Computed values

| Crystal | Case | Method | Remark | Segregation energy from its most stable form, which pushes one Co off its site into an interstice, in bulk CoSi2 (negative if bound) [eV] |
|---|---|---|---|---|
| interstitial C in the coincidence interface between Ta-terminated WC-type TaN(0001) and Si-terminated CoSi2(111) | energetically preferred interstitial site, solute coverage of one atom per 0.86 nm², surface unit cells matched 7:12, relative rotation 10.9°, -2.2% and -2.2% strain on TaN | r2SCAN | not checked against measurements; an idealized interface, with no sites tried inside the TaN; it's nearly two separate defects in one place | -1.80 |